## Ru (0001), bare, (cyclopentadienyl)trimethoxohafnium adsorbed on a full inhibitor layer of acetylacetone (enol) (bound by Hacac → C5H7O2* + ½ H2; 2.5 per nm²), surface cell area 1.57 nm²
rev-vdW-DF2//r2SCAN+rVV10 results
remark: not checked against measurements
molecular adsorption energy (negative if bound): -0.75 eV

## bare W(110), tetrakis(dimethylamido)hafnium adsorbed on a full inhibitor layer of methoxytrimethylsilane (bound by SiMe3(OMe) → SiC4H11O* + ½ H2; 2.7 per nm²), 1.48 nm² cell
optB88-vdW//r2SCAN+rVV10 results
remark: not checked against measurements
molecular adsorption energy (negative if bound): -0.80 eV